First-principles data

DFT (r2SCAN) gives a Ga atom (bonded to 5 O; 3.02 Å from the defect) at interstitial H (charge +1; as a hydroxyl; nearest metals In at 2.6 Å, In at 2.7 Å, Ga at 3.0 Å, Ga at 3.0 Å and Zn at 3.4 Å) in a-InGaZnO₄ (remark: not checked against measurements; a learned potential made the glass; without the cell's charged background, about 0.2 eV higher per unit of positive charge; with the core hole its sign may differ) a Ga 1s XPS binding energy shift (initial-state approximation) referenced to the mean of all Ga sites in the defect-free film of 0.29 eV and a Ga 1s BE shift (initial state only, same atom, defective minus pristine) of -0.19 eV.